{"formula": "Pb2ZrTiO6", "sg": "R3m", "case": "Pd interstitial (Pd_i), chemical potentials referenced to the elemental phases", "xc": "HSE06 hybrid DFT", "remark": "a lower state may be missing; a hybrid suits this metal reservoir poorly; not checked against measurements", "E_f(q = 0, EF = E_VBM) [eV]": 2.92}
{"formula": "amorphous In-Ga oxide (In:Ga = 1:2)", "case": "O atom (bonded to 2 In and 1 Ga; 3.54 Å from the defect) at interstitial H (charge +1; as a hydroxyl; nearest metals Ga at 2.3 Å, Ga at 2.7 Å, In at 2.7 Å, Ga at 2.8 Å and Ga at 2.9 Å)", "xc": "r2SCAN meta-GGA", "remark": "such values missed their lab check; a learned potential made the glass; includes a lasting rearrangement of the glass", "¹⁷O C_Q [MHz]": 5.60, "asymmetry parameter of the nuclear quadrupole interaction": 0.49}
{"formula": "POF3(ads) on Rh(100)", "xc": "detailed balance with unit sticking on optB88-vdW//rev-vdW-DF2", "remark": "the same calculation in rev-vdW-DF2 missed its lab check on binding energies", "base-10 logarithm of the desorption rate constant in s⁻¹ at 200 °C": 8.1, "base-10 logarithm of the desorption rate constant in s⁻¹ at 300 °C": 9.6, "base-10 logarithm of the desorption rate constant in s⁻¹ at 400 °C": 10.6}
{"formula": "ZnInGaO4", "sg": "R3m", "case": "Ir on the Zn site (Ir_Zn), modeled as ordered, q = +3 defects at 1E20/cm³, no phonon scattering by electrons or holes", "xc": "HSE06 (partly with r2SCAN force constants) + T-matrix and Boltzmann transport", "remark": "the same calculation in r2SCAN missed its lab check on dopants that give free carriers; the real, disordered material conducts heat much less well", "mean rate of pure mass-difference scattering of phonons by defects at 0.5 THz [ns⁻¹]": 0.020, "mean rate of pure mass-difference scattering of phonons by defects at 1 THz [ns⁻¹]": 0.43, "mean rate of pure mass-difference scattering of phonons by defects at 1.5 THz [ns⁻¹]": 3.9, "mean rate of pure mass-difference scattering of phonons by defects at 2 THz [ns⁻¹]": 40, "mean rate of pure mass-difference scattering of phonons by defects at 3 THz [ns⁻¹]": 39, "mean rate of pure mass-difference scattering of phonons by defects at 4 THz [ns⁻¹]": 46}
{"formula": "gas-phase ligand exchange between NbCl5 and In(CH3)3 to form Nb(CH3)Cl4 and In(CH3)2Cl", "xc": "PW6B95-D3(BJ)//ωB97X-D3(BJ)", "remark": "not checked against measurements", "enthalpy change from reactants to products at 298 K [kJ/mol]": -43.2}
{"formula": "TiSi", "sg": "Pnma", "case": "dissolved Nb, rich limits set by the pure elements or spontaneous vacancies, ignoring other compounds", "xc": "RPBE on r2SCAN geometries", "remark": "the same calculation in r2SCAN missed its lab check", "equilibrium activation energy for diffusion by the Ti vacancy mechanism, relative to its most stable site (Ti-rich limit) [eV]": 6.66, "equilibrium activation energy for diffusion by the Ti vacancy mechanism, relative to its most stable site (Si-rich limit) [eV]": 5.18}
{"formula": "interstitial B atom beneath the ScSi(010) surface with Sc termination", "case": "axis convention c < a < b, Γ_B = 1.7 nm⁻², preferred site 0–2.15 Å deep", "xc": "rev-vdW-DF2", "remark": "run without spin, though it may be magnetic; metastable, as a structure with a displaced host atom lies over 1 eV lower", "largest host-lattice atomic displacement u_max [Å]": 0.68, "E_strain(host) [eV]": 2.00}
{"formula": "CHC(C)O* fragmentation step giving CCO* + CH* on an Ir(100) slab", "xc": "optB88-vdW//rev-vdW-DF2", "remark": "not checked against measurements", "reaction energy at infinite separation of the adsorbed species [eV]": -0.90}
{"formula": "polar Pca2₁ HfO2 with anion-site N at 3.12% and charge-compensating O vacancies at 1.56% of the O sites", "case": "sharing the in-plane lattice of the polar phase's (111) film at 0% biaxial strain, in the orientation where its own energy is lowest, Hf32O61N2 computational cell", "xc": "HSE06 on r2SCAN+rVV10 geometries", "remark": "not checked against measurements", "highest occupied energy level vs. that of the ferroelectric Pca2_1 film, aligned on the anions [eV]": 0.00, "ΔE_CBM vs polar Pca21 film (anion alignment) [eV]": 0.00}
{"formula": "amorphous In-Ga-Zn-O (In:Ga:Zn = 2:1:2)", "case": "H atom (neighbours Ga at 1.61 Å (which has 3 O), Zn at 1.86 Å (3 O); nearest O at 2.65 and 2.72 Å) at an O vacancy holding one H (charge 0; as H on metal; the missing O was bonded to 2 Ga and 1 Zn; nearest metals Ga at 1.7 Å, Zn at 1.9 Å, Ga at 2.3 Å, Zn at 3.0 Å and In at 3.4 Å)", "xc": "HSE06 on r2SCAN geometries", "remark": "not checked against measurements; a learned potential made the glass; it may ionize in a larger cell; this form is never the stable one in HSE06", "¹H isotropic hyperfine coupling constant [MHz]": 71, "principal value of A(¹H) with the smallest magnitude [MHz]": 65.2, "middle eigenvalue of the ¹H hyperfine matrix (ordered by magnitude) [MHz]": 66.8, "principal ¹H hyperfine coupling constant of greatest magnitude [MHz]": 81.0}
{"formula": "m-HfO2", "case": "Mn on the Hf site (Mn_Hf), 1 × 10^20 defects per cm^3, each with charge -2 and 5 unpaired electrons, no scattering by free carriers, mean over crystal directions", "xc": "r2SCAN + T-matrix and Boltzmann transport", "remark": "this method missed its lab check on dopants that give free carriers; the defect's scattering is probably a little low; leaves out scattering by the defect's spin or reorientation; the host's anharmonic force constants fit less well than usual", "reduction in lattice thermal conductivity at room temperature [%]": 12, "additional thermal resistivity at room temperature [m K/kW]": 11}
{"formula": "clean (0001) surface of titanium", "case": "O atom (bonded to 6 Ti of the surface) of reacted Mo(CO)6 (split into C4MoO4 (on Ti), C (on Ti), O (on Ti) and CO (on Ti)), adsorbed at an areal density of 0.84/nm²", "xc": "RPBE ΔSCF on r2SCAN+rVV10 geometries", "remark": "its lab check passed, but had no case like this; other products may be lower", "O 1s binding energy (referenced to the Fermi level, calibrated to one measured line) [eV]": 531.82}
{"formula": "(0001) plane of graphite", "case": "one impact of a neutral 80 eV Ar atom, θi = 0° from the normal, aim point 0.1 Å off the center of the widest top-layer gap, impact parameter b = 1.32 Å (top C) and 1.36 Å (top C), T_slab = 0 K, depth = 0 at the topmost host atom, positive downward", "xc": "r2SCAN molecular dynamics", "remark": "one trajectory, not a mean", "instantaneous slab kinetic energy (t = 20.2 fs) [eV]": 17.52, "instantaneous slab kinetic energy (t = 26.8 fs) [eV]": 22.65, "instantaneous slab kinetic energy (t = 149 fs) [eV]": 22.78, "instantaneous slab kinetic energy (t = 324 fs) [eV]": 26.17, "instantaneous slab kinetic energy (t = 506.3 fs) [eV]": 34.03, "instantaneous slab kinetic energy (t = 699.1 fs) [eV]": 32.53}
{"formula": "H interstitial in an amorphous In-Sn mixed oxide (In:Sn = 9:1 by moles of metal)", "case": "realization no. 2 of the 153-atom cell", "xc": "DD-PBE0 + transition-state theory with r2SCAN prefactors", "remark": "a learned potential made the glass; the activation energy is too high, to judge by measurements on In-Ga-Zn oxides", "activation energy for defect diffusion (charge +1, 100–400 °C) [eV]": 1.06, "log10 of the diffusion pre-exponential factor D0 in cm²/s, charge state +1, 100 to 400 °C": -1.7}
{"formula": "CoAl", "sg": "Pm-3m", "case": "randomly placed Al vacancies, starting from ferromagnetic order, with defects on 12% of aluminum positions, or 6.1 out of 100 sites in the crystal", "xc": "r2SCAN on PBEsol geometries", "remark": "not fully relaxed; this functional tends to overestimate metals' moments", "DOS at EF [states/(eV atom)]": 0.33}
{"formula": "Co-for-Si substitution at the (114)[1-10] symmetric tilt grain boundary in MoSi2 with the C11b structure", "case": "one segregated atom for every 0.81 nm² of boundary", "xc": "DFT (PBEsol)", "remark": "not checked against measurements; the fracture surfaces are metastable", "change in ideal work of separation per segregant atom, Rice-Wang thermodynamic model, segregant remaining at its as-fractured site (negative if embrittling) [eV]": 2.04}
{"formula": "RhSi", "sg": "Pnma", "case": "Be migration by the interstitial mechanism, axes b < a < c", "xc": "r2SCAN meta-GGA", "q_Bader(Be) at the transition state [e]": 1.57, "magnetic moment of Be at the transition state [Bohr magnetons]": 0, "saddle-point relaxation volume [Å³]": 10.5, "minimum Be-Rh distance at the transition state [Å]": 2.17, "minimum Be-Si distance at the transition state [Å]": 2.17}
{"formula": "CO adsorbed on the Si/Ti-terminated Ti5Si3(0001) surface", "xc": "detailed balance with unit sticking on r2SCAN+rVV10//rev-vdW-DF2", "remark": "the same calculation in rev-vdW-DF2 missed its lab check on binding energies; run without spin, with rev-vdW-DF2's change with spin added; the program warned about an electronic state", "base-10 logarithm of the desorption rate constant in s⁻¹ at 200 °C": -12.2, "base-10 logarithm of the desorption rate constant in s⁻¹ at 300 °C": -7.1, "base-10 logarithm of the desorption rate constant in s⁻¹ at 400 °C": -3.6}
{"formula": "gaseous Mo(NH3)⁻", "case": "in loosely held pieces, anion of: amminemolybdenum", "xc": "ωB97M-V//ωB97X-D3(BJ)", "ground-state multiplicity": 6}
{"formula": "product complex for the gas-phase ligand-exchange reaction Hf(CH3O)4 + Zn(C2H5)2 → Hf(C2H5)(CH3O)3 + Zn(C2H5)(CH3O)", "case": "calculated as a singlet", "xc": "r2SCAN-D4//ωB97X-D3(BJ)", "remark": "not checked against measurements", "298 K enthalpy referenced to the isolated reactants [kJ/mol]": -57.3}
{"formula": "wurtzite Zn0.67Mg0.33O:Sc with 12.5% cation-site substitution and 6.25% of cation sites vacant for charge compensation", "case": "no applied stress, one SQS realization with cell contents Zn23Mg16Sc6O48, uniformly poled (one domain)", "xc": "DFT (PBEsol)", "remark": "the same calculation in r2SCAN+rVV10 missed its lab check; functionals disagree widely", "effective d33,f of a film clamped by its substrate, along c [pm/V]": 24.56}
{"formula": "HfI4* + SiI3* → HfI3* + SiI4* over Si-terminated HfSi(210), with the axes ordered b < c < a", "xc": "harmonic transition-state theory on RPBE//rev-vdW-DF2", "remark": "an adsorbate has partly split; a pose with a barely broken bond is lower; close to its periodic image, so may depend on the cell's size; the barrier may be too low, as DFT didn't follow the whole path; a much lower path may exist", "log10 kb (s⁻¹ per site, unit coverages) at 300 °C": 7.6}
{"formula": "an extra Cl atom in amorphous TiSi", "case": "in one cell, at the highest saddle of the easiest endless path, with nearby atoms Ti 2.22, Ti 2.43, Si 2.53, Ti 2.75 Å away, without zero-point energy", "xc": "r2SCAN meta-GGA", "remark": "not checked against measurements; a saddle's energy may be too low, if the glass itself settled; an unconverged hop may be higher; for H in metallic glasses such barriers are mostly above the measured ones; a learned potential made the glass", "activation energy for permeation per atom relative to Cl2 gas [eV]": 1.95}
{"formula": "MgZnSe2", "sg": "P-4m2", "case": "Rh on the Zn site (Rh_Zn), alloy with ordered site occupancies", "xc": "r2SCAN+rVV10", "Bader charge on Rh for defect charge state q = +2 [e]": 0.42, "Bader charge on Rh for defect charge state q = +1 [e]": 0.43, "Bader charge on Rh for defect charge state q = 0 [e]": 0.45, "Bader charge on Rh for defect charge state q = -1 [e]": 0.21}
{"formula": "amorphous In-Ga-Zn-O (In:Ga:Zn = 2:1:3)", "case": "Zn atom (bonded to 4 O; 3.94 Å from the defect) at an O vacancy holding one H (charge -1; as H on metal; the missing O was bonded to 2 In and 2 Zn; nearest metals Zn at 1.7 Å, In at 1.8 Å, Zn at 2.0 Å, In at 2.4 Å and In at 3.5 Å)", "xc": "r2SCAN meta-GGA", "remark": "such values missed their lab check; a learned potential made the glass; it may ionize in a larger cell; metals trap two of the electrons, and in HSE06 such forms are almost never as stable as charge +1", "⁶⁷Zn quadrupolar coupling constant C_Q [MHz]": -19.7, "asymmetry parameter of the nuclear quadrupole interaction": 0.47}
{"formula": "beta-Si3N4", "case": "Hf–O complex (Hf_Si–O_i), N↑ − N↓ equivalent to 1 μB at q = -1 and 0 μB at q = -2, higher-lying local minimum at q = -2", "xc": "HISS", "remark": "one charge is never the lowest (negative U); this method missed its lab check", "double acceptor level (2-/-) above Ev [eV]": 2.77, "double acceptor level (2-/-) below Ec [eV]": 3.85}
{"formula": "adsorbate-free amorphous Al2O3", "case": "etch step (*Br)(*O)(*OH)2AlBr2 → the surface without it + AlBr3(g) (AlBr3 leaving; once the site has reacted with 3 HBr), at the Al that starts bonded to O at 1.86, O at 1.92, O at 1.96, Br at 2.42, Br at 2.60 and Br at 2.65 Å, whose 1.92 Å bond breaks, whose 1.86 Å bond breaks, whose 1.96 Å bond breaks, 1.11 nm² cell", "xc": "r2SCAN+rVV10", "remark": "one patch of a glass that a learned potential made; the saddle covers only part of the step; the saddle may be that of another motion; charges from the smooth valence density", "q_Bader(reacting Br) at the TS [e]": -0.77}
{"formula": "monoclinic As2Se3", "sg": "P21/c", "case": "vanadium on the As site, Wyckoff position 4e, coordinated by 3 Se at 2.42 Å on average", "xc": "HSE06 hybrid DFT", "remark": "less sure for a partly filled d or f shell; this method missed its lab check", "donor level (0/+) above Ev [eV]": 0.25, "donor level (0/+) below Ec [eV]": 1.78, "acceptor level (-/0) above Ev [eV]": 1.29, "acceptor level (-/0) below Ec [eV]": 0.75}
{"formula": "4H-SiC", "case": "Mo interstitial (Mo_i), 4H polytype, charge +2, spin 1, about Cs symmetry, nucleus: Si with 4 C at 1.88 to 1.89 Å, 3.66 Å from the atom with the most spin, mean of 2 alike", "xc": "HSE06 hybrid DFT", "remark": "the ground state is unsure; the isotropic part lacks core polarization", "²⁹Si isotropic hf coupling (Axx + Ayy + Azz)/3 [MHz]": -4.80, "anisotropic part b of the silicon-29 hyperfine interaction (where A∥ = a + 2b) [MHz]": -0.75}
{"formula": "α-cristobalite SiO2(101) with 4.9 single silanols per nm²", "case": "band of the symmetric Hf-O stretch of O bonded to C and Hf (mixed with the O-C stretch of CH3 bonded to O; one mode per cell) at the reacting site before the step O-Hf(OMe)3* + H2O → O-Hf(OH)(OMe)2* + MeOH (earlier: Hf(OMe)4 monomer binds at O-H and loses OMe as MeOH), 1.6 nm² cell", "xc": "DFT (PBEsol)", "remark": "not checked against measurements; less sure, as it couples to atoms that were held; rough, from few k-points", "IIR per cell (in-plane, x + y) [km/mol]": 11}
{"formula": "non-centrosymmetric orthorhombic Pca21 ZrO2 co-substituted with N on 1.56% of the anion positions and Cl on 1.56% of the anion positions", "case": "fully relaxed Zr32O62NCl supercell", "xc": "DFT-LDA", "remark": "not checked against measurements", "lattice parameter a [Å]": 5.229, "cell parameter b [Å]": 5.034, "c lattice parameter [Å]": 5.046}
{"formula": "isolated Co adatom on Cu(111) with 25% Bi in the top layer", "xc": "transition-state theory on PBEsol with r2SCAN+rVV10's prefactor", "remark": "not checked against measurements; the added element's arrangement is assumed; the prefactor is assumed, and may be tenfold off", "rate constant kex(25 °C) per path for exchange with a surface atom [s⁻¹]": 0.11, "rate constant kex(100 °C) per path for exchange with a surface atom [s⁻¹]": 54, "rate constant kex(250 °C) per path for exchange with a surface atom [s⁻¹]": 62000, "rate constant kex(400 °C) per path for exchange with a surface atom [s⁻¹]": 3.1e+06}